DFT results

| crystal | space group | system | functional | remark | result |
|---|---|---|---|---|---|
| Li2BaSi | Pmmn, #59 | r2SCAN-relaxed structure, a < c < b | PBEsol + Boltzmann transport with a constant relaxation time | the same calculation in r2SCAN missed its lab check on Hall coefficients for a constant mean free path; the mean Hall coefficient's sign depends on the scattering that is assumed; so anisotropic that a polycrystal's value can lie far from the mean | ordinary R_H at 295 K (H ∥ a, low-field limit, negative if electron-like) -55.3 ×10⁻¹⁰ m³/C; ordinary low-field Hall coefficient R_H for B ∥ b at 295 K (negative for electrons) -54.5 ×10⁻¹⁰ m³/C; ordinary weak-field Hall coefficient at 295 K with the field along the c axis (negative for electron-like carriers) 83.7 ×10⁻¹⁰ m³/C; 295 K ordinary Hall coeff. (low field, avg. over directions, − for electrons, + for holes) -8.74 ×10⁻¹⁰ m³/C |
| LuZn12 | I4/mmm, #139 | r2SCAN-relaxed structure | r²SCAN + SOC + Boltzmann transport with a constant relaxation time | the same calculation in r2SCAN missed its lab check on Hall coefficients for a constant mean free path; the mean Hall coefficient's sign depends on the scattering that is assumed | ordinary R_H at 295 K (H ∥ a, low-field limit, negative if electron-like) -2.35 ×10⁻¹⁰ m³/C; ordinary weak-field Hall coefficient at 295 K with the field along the c axis (negative for electron-like carriers) 1.14 ×10⁻¹⁰ m³/C; 295 K ordinary Hall coeff. (low field, avg. over directions, − for electrons, + for holes) -1.19 ×10⁻¹⁰ m³/C |
| Sc5Si3 | P63/mcm, #193 | r2SCAN-relaxed structure | PBEsol + Boltzmann transport with a constant relaxation time | the same calculation in r2SCAN missed its lab check on Hall coefficients for a constant mean free path | ordinary R_H at 295 K (H ∥ a, low-field limit, negative if electron-like) -11.8 ×10⁻¹⁰ m³/C; ordinary weak-field Hall coefficient at 295 K with the field along the c axis (negative for electron-like carriers) -9.63 ×10⁻¹⁰ m³/C; 295 K ordinary Hall coeff. (low field, avg. over directions, − for electrons, + for holes) -11.1 ×10⁻¹⁰ m³/C |
| Na3Cu4S4 | Pbam | r2SCAN structure, axes c < a < b | r²SCAN + Boltzmann transport with a constant mean free path | this method missed its lab check; the mean Hall coefficient's sign depends on the scattering that is assumed; the bands' parts of the mean Hall coefficient nearly cancel, so unequal scattering could change even its sign; so anisotropic that a polycrystal's value can lie far from the mean; numerically unsure, as it hardly conducts in one direction | ordinary R_H at 295 K (H ∥ a, low-field limit, negative if electron-like) 43.4 ×10⁻¹⁰ m³/C; ordinary low-field Hall coefficient R_H for B ∥ b at 295 K (negative for electrons) 31.8 ×10⁻¹⁰ m³/C; ordinary weak-field Hall coefficient at 295 K with the field along the c axis (negative for electron-like carriers) -84.8 ×10⁻¹⁰ m³/C; 295 K ordinary Hall coeff. (low field, avg. over directions, − for electrons, + for holes) -3.20 ×10⁻¹⁰ m³/C |
| LiGe | I41/a, #88 | r2SCAN-relaxed structure | r²SCAN + SOC + Boltzmann transport with a constant mean free path | the same calculation in r2SCAN missed its lab check; its Fermi surface is small, so slight doping could change this greatly; a component's sign depends on the scattering that is assumed | ordinary R_H at 295 K (H ∥ a, low-field limit, negative if electron-like) -47.4 ×10⁻¹⁰ m³/C; ordinary weak-field Hall coefficient at 295 K with the field along the c axis (negative for electron-like carriers) -50.0 ×10⁻¹⁰ m³/C; 295 K ordinary Hall coeff. (low field, avg. over directions, − for electrons, + for holes) -48.3 ×10⁻¹⁰ m³/C |
| NaTl | P63/mmc, #194 | r2SCAN-relaxed structure | HSE06 + Boltzmann transport with a constant mean free path | the same calculation in r2SCAN missed its lab check; so anisotropic that a polycrystal's value can lie far from the mean | ordinary R_H at 295 K (H ∥ a, low-field limit, negative if electron-like) -91.7 ×10⁻¹⁰ m³/C; ordinary weak-field Hall coefficient at 295 K with the field along the c axis (negative for electron-like carriers) -19.1 ×10⁻¹⁰ m³/C; 295 K ordinary Hall coeff. (low field, avg. over directions, − for electrons, + for holes) -67.5 ×10⁻¹⁰ m³/C |
| Hf3AlN | Cmcm, #63 | r2SCAN-relaxed structure, a < c < b | HSE06 + Boltzmann transport with a constant mean free path | the same calculation in r2SCAN missed its lab check; so anisotropic that a polycrystal's value can lie far from the mean | ordinary R_H at 295 K (H ∥ a, low-field limit, negative if electron-like) 17.5 ×10⁻¹⁰ m³/C; ordinary low-field Hall coefficient R_H for B ∥ b at 295 K (negative for electrons) 0.947 ×10⁻¹⁰ m³/C; ordinary weak-field Hall coefficient at 295 K with the field along the c axis (negative for electron-like carriers) -2.17 ×10⁻¹⁰ m³/C; 295 K ordinary Hall coeff. (low field, avg. over directions, − for electrons, + for holes) 5.44 ×10⁻¹⁰ m³/C |
| NbRuP | Pnma, #62 | r2SCAN-relaxed structure, b < a < c | HSE06 + Boltzmann transport with a constant relaxation time | the same calculation in r2SCAN missed its lab check on Hall coefficients for a constant mean free path; so anisotropic that a polycrystal's value can lie far from the mean | ordinary R_H at 295 K (H ∥ a, low-field limit, negative if electron-like) -1.37 ×10⁻¹⁰ m³/C; ordinary low-field Hall coefficient R_H for B ∥ b at 295 K (negative for electrons) -8.20 ×10⁻¹⁰ m³/C; ordinary weak-field Hall coefficient at 295 K with the field along the c axis (negative for electron-like carriers) -12.7 ×10⁻¹⁰ m³/C; 295 K ordinary Hall coeff. (low field, avg. over directions, − for electrons, + for holes) -7.43 ×10⁻¹⁰ m³/C |
| Ca3Ag8 | Im-3m | r2SCAN structure | r²SCAN + Boltzmann transport with a constant relaxation time | this method missed its lab check on Hall coefficients for a constant mean free path | normal Hall coefficient at 295 K (low field, negative for n-type conduction) -4.07 ×10⁻¹⁰ m³/C |
| LaIrP | I41md, #109 | r2SCAN-relaxed structure | PBEsol + Boltzmann transport with a constant mean free path | the same calculation in r2SCAN missed its lab check; a component's sign depends on the scattering that is assumed | ordinary R_H at 295 K (H ∥ a, low-field limit, negative if electron-like) 2.48 ×10⁻¹⁰ m³/C; ordinary weak-field Hall coefficient at 295 K with the field along the c axis (negative for electron-like carriers) 1.02 ×10⁻¹⁰ m³/C; 295 K ordinary Hall coeff. (low field, avg. over directions, − for electrons, + for holes) 1.99 ×10⁻¹⁰ m³/C |
| YNiC2 | Amm2, #38 | structure optimized with r2SCAN, axes chosen so that c > b > a | PBEsol + Boltzmann transport with a constant mean free path | the same calculation in r2SCAN missed its lab check; the lattice has imaginary phonons at 295 K in one or more functionals; a component's sign depends on the scattering that is assumed; so anisotropic that a polycrystal's value can lie far from the mean | ordinary R_H at 295 K (H ∥ a, low-field limit, negative if electron-like) 15.0 ×10⁻¹⁰ m³/C; ordinary low-field Hall coefficient R_H for B ∥ b at 295 K (negative for electrons) -1.91 ×10⁻¹⁰ m³/C; ordinary weak-field Hall coefficient at 295 K with the field along the c axis (negative for electron-like carriers) -1.02 ×10⁻¹⁰ m³/C; 295 K ordinary Hall coeff. (low field, avg. over directions, − for electrons, + for holes) 4.01 ×10⁻¹⁰ m³/C |
| PdBi | Cmc21, #36 | r2SCAN-relaxed structure, b < a < c | r²SCAN + Boltzmann transport with a constant relaxation time | this method missed its lab check on Hall coefficients for a constant mean free path | ordinary R_H at 295 K (H ∥ a, low-field limit, negative if electron-like) 0.689 ×10⁻¹⁰ m³/C; ordinary low-field Hall coefficient R_H for B ∥ b at 295 K (negative for electrons) 1.19 ×10⁻¹⁰ m³/C; ordinary weak-field Hall coefficient at 295 K with the field along the c axis (negative for electron-like carriers) 2.98 ×10⁻¹⁰ m³/C; 295 K ordinary Hall coeff. (low field, avg. over directions, − for electrons, + for holes) 1.62 ×10⁻¹⁰ m³/C |
| FeSi-type ZrSb | - | r2SCAN-relaxed structure | r²SCAN + SOC + Boltzmann transport with a constant mean free path | the same calculation in r2SCAN missed its lab check; the mean Hall coefficient's sign depends on the scattering that is assumed | normal Hall coefficient at 295 K (low field, negative for n-type conduction) 0.754 ×10⁻¹⁰ m³/C |
| hcp Cd | - | r2SCAN-relaxed structure | HSE06 + Boltzmann transport with a constant mean free path | the same calculation in r2SCAN missed its lab check; the mean Hall coefficient's sign depends on the scattering that is assumed | ordinary R_H at 295 K (H ∥ a, low-field limit, negative if electron-like) -0.024 ×10⁻¹⁰ m³/C; ordinary weak-field Hall coefficient at 295 K with the field along the c axis (negative for electron-like carriers) 4.61 ×10⁻¹⁰ m³/C; 295 K ordinary Hall coeff. (low field, avg. over directions, − for electrons, + for holes) 1.52 ×10⁻¹⁰ m³/C |
| L12 TiIr3 | - | r2SCAN-relaxed structure | HSE06 + Boltzmann transport with a constant relaxation time | the same calculation in r2SCAN missed its lab check on Hall coefficients for a constant mean free path | normal Hall coefficient at 295 K (low field, negative for n-type conduction) 2.59 ×10⁻¹⁰ m³/C |
| SrPtSi | P213, #198 | r2SCAN-relaxed structure | r²SCAN + Boltzmann transport with a constant relaxation time | this method missed its lab check on Hall coefficients for a constant mean free path | normal Hall coefficient at 295 K (low field, negative for n-type conduction) 11.8 ×10⁻¹⁰ m³/C |